Simulation summary

* cubic NbC (space group Fm-3m), Hf-on-Nb substitution (Hf<sub>Nb</sub>), Δμ<sub>i</sub> ≤ 0 and vacancy E<sub>f</sub> ≥ 0 as the only bounds on the rich limits, no limits from other compounds: optB86b-vdW on r²SCAN geometries (remark: not checked against measurements) dissolution energy of Hf from bulk Hf (Nb-rich) -2.04 eV, dissolution energy of Hf from bulk Hf (C-rich) -2.17 eV
* H<sub>2</sub>S/zb-ZnS(110) (one molecule per top-layer Zn, 1/3 dissociated into SH and H), band of the umbrella of CH3 bonded to Si (3 modes per cell) at the reacting site after the step S-H* + SiMe3(NMe2) → S-SiMe3* + HNMe2, computational cell 1.2 nm² in area: rev-vdW-DF2 (remark: the product may have lower forms) intensity-weighted band centre (harmonic) 1237 cm-1
* an extra In atom in amorphous In2O3, Fermi level at mid-gap: r²SCAN+rVV10 on r²SCAN geometries (remark: not checked against measurements; a learned potential made the glass) stable charge state q 3 e
* cubic RhAl (space group Pm-3m), Cd diffusion via vacancies, Al-site substitutional–vacancy pair, vacancy also on the Al site: optB86b-vdW on r²SCAN geometries (remark: not checked against measurements; activation energies built on it missed their lab check) migration barrier in all three dimensions 2.05 eV, highest saddle-point energy for solute jumps, relative to the most stable solute–vacancy pair 2.05 eV
* GaSb, Bi-on-Sb substitution (Bi<sub>Sb</sub>), each chemical potential set to the energy per atom of the pure element: r²SCAN+rVV10 with HSE06 band edges (remark: an unsure finite-size correction; not checked against measurements) formation energy for E<sub>F</sub> in the middle of the band gap 0.47 eV, defect charge state q (E<sub>F</sub> at midgap) 0.00 e
* F-43m 3C-SiC with 1.56% V occupancy of the Si site (7.6×10²⁰ cm⁻³), neutral dopant in a -42m configuration, repeated periodically, cell clamped at the dopant-free r2SCAN lattice, SO coupling ignored: LAK on r²SCAN geometries (remark: not checked against measurements; another form is close in energy, and other methods may prefer it; one dopant per cell can't show mixed charge states) number of free charge carriers in the host bands per impurity atom 0.00
* amorphous In-Ga-Zn oxide (In:Ga:Zn = 1:2:1), Zn atom (bonded to 4 O; 3.27 Å from the defect) at an O vacancy (charge 0; the missing O was bonded to 1 In and 2 Ga; nearest metals Ga at 1.5 Å, Ga at 1.6 Å, In at 2.3 Å, Zn at 2.9 Å and Zn at 2.9 Å): LAK on r²SCAN geometries (remark: such values missed their lab check; a learned potential made the glass) nuclear quadrupole coupling constant C_Q of ⁶⁷Zn 24.6 MHz
* gaseous PtHMe, name: hydrido(methyl)platinum: ωB97M-V//ωB97X-D3(BJ) (remark: not checked against measurements) adiabatic electron affinity 0.93 eV
* a-InZnO (In:Zn = 1:3), Zn atom (bonded to 4 O; 3.83 Å from the defect) at an O vacancy holding one H (charge -1; as H on metal; the missing O was bonded to 3 In and 1 Zn; nearest metals Zn at 1.8 Å, In at 1.9 Å, Zn at 2.0 Å, In at 2.8 Å and In at 3.7 Å): HSE06 on r²SCAN geometries (remark: such values missed their lab check; a learned potential made the glass; it may ionize in a larger cell; metals trap two of the electrons, and in HSE06 such forms are almost never as stable as charge +1; includes a lasting rearrangement of the glass) nuclear quadrupole coupling constant C_Q of ⁶⁷Zn -13.5 MHz
* elementary step CH<sub>3</sub>Br* → CH<sub>3</sub>* + Br* on D0₂₃-type ZrAl<sub>3</sub>(110) with Al termination: r²SCAN+rVV10//rev-vdW-DF2 (remark: the same calculation in rev-vdW-DF2 missed its lab check) energy barrier for the surface reaction from the adsorbed initial state 0.15 eV, energy of the activated complex relative to the reactant in the gas phase -0.29 eV
* hexagonal GaN (space group P6<sub>3</sub>mc), recoiling Ga atom, wurtzite phase, 51.4 eV PKA bonded to 4 N, 192 atoms, T = 0 K, launched ~3° off [10-10] and 59° off the vector to a bonded neighbor, aimed to miss the N atom 3.7 Å ahead by 0.6 Å, one MD run: r²SCAN molecular dynamics kinetic energy of the primary knock-on atom at 5.66 fs 48.63 eV, kinetic energy of the primary knock-on atom at 7.57 fs 47.14 eV, kinetic energy of the primary knock-on atom at 11.47 fs 43.67 eV, kinetic energy of the primary knock-on atom at 17.59 fs 34.21 eV, kinetic energy of the primary knock-on atom at 25.78 fs 15.62 eV, kinetic energy of the primary knock-on atom at 38.61 fs 10.19 eV
* a single Y adatom on Cu(100): RPBE (remark: the same calculation in r2SCAN+rVV10 missed its lab check on metal adatoms) adatom adsorption energy E<sub>ads</sub> (gas-phase atom as zero, negative if bound) -3.485 eV